Computed values

Q: What does HSE06 give for HgO2 [Pa-3] (at 15 GPa)?
A: The lowest q = 0 optical phonon frequency ν_opt (minus sign if imaginary) is 26.45 cm^-1.

Task: estimate the HSE06 result for infinite-layer LaNiO2 (-1% biaxial strain in the (100) plane) (remark: doubtful).
Answer: lowest q = 0 optical phonon frequency ν_opt (minus sign if imaginary) -134.9 cm^-1

Task: estimate the PBEsol result for Rb3BAs2 [C2/c] (+1.8% shear strain between [001] and [010]).
Answer: lowest q = 0 optical phonon frequency ν_opt (minus sign if imaginary) 43.24 cm^-1, average electronic part of the relative permittivity 4.780 and polarization-averaged long-wavelength refractive index 2.186

Task: estimate the HSE06 result for HfTa3CN3 [Pm-3m].
Answer: lowest q = 0 optical phonon frequency ν_opt (minus sign if imaginary) 104.0 cm^-1